With TM, we obtain for a neutral Si vacancy in Hf2AlSi2 (space group Immm) (30-atom cell) an average DOS within approximately ±0.4 eV of the Fermi level of 0.365 states/eV per atom.

Calculations on CaCuO2 (space group P4/mmm) with rev-vdW-DF2 yield an average DOS within approximately ±0.4 eV of the Fermi level of 0.187 states/eV per atom.

Calculations on a neutral Ga vacancy in V6Ga2C (space group I4/mmm) (36-atom cell) with HSE06 hybrid DFT (remark: doubtful: the average over energy may be far from the value at the Fermi level itself, and can even change the other way) yield an average DOS within approximately ±0.4 eV of the Fermi level of 0.485 states/eV per atom.

With DFT-LDA, we obtain for Au_Pt (next to 8 Pt and 4 Zn) in Pt5Pd2Zn (space group I4/mmm) (1 in 25) an average DOS within approximately ±0.4 eV of the Fermi level of 1.012 states/eV per atom.

With HSE06 hybrid DFT, we obtain for In_Bi in Ba3ScBi2O9 (space group P-3m1) (1 in 4) (remark: doubtful: the average over energy may be far from the value at the Fermi level itself, and can even change the other way) an average DOS within approximately ±0.4 eV of the Fermi level of 0.007 states/eV per atom.

With HSE06 hybrid DFT, we obtain for a neutral C interstitial in Ti2WTa2C5 (space group R3m) (40-atom cell) an average DOS within approximately ±0.4 eV of the Fermi level of 0.178 states/eV per atom.

With r2SCAN meta-GGA, we obtain for C substituting for O in La2Sc4Ge3O2 (space group I4/mmm) (1 in 6) an average DOS within approximately ±0.4 eV of the Fermi level of 0.514 states/eV per atom.

With HSE06 hybrid DFT, we obtain for neutral O_i in Pt3Ni5GeSi3 (space group Pm) (24-atom cell) an average DOS within approximately ±0.4 eV of the Fermi level of 0.182 states/eV per atom.